Simulation summary

DFT-r2SCAN gives an O atom (bonded to 4 In; 3.41 Å from the defect) at interstitial H (charge +1; as a hydroxyl; nearest metals In at 2.6 Å, In at 2.6 Å, In at 2.9 Å, Ga at 3.1 Å and In at 3.1 Å) in InGaZnO4 (amorphous, low density, 5.24 g/cm³) (remark: such values missed their lab check; a learned potential made the glass) a quadrupole coupling C_Q of ¹⁷O of -2.32 MHz and a field-gradient asymmetry η of 0.77.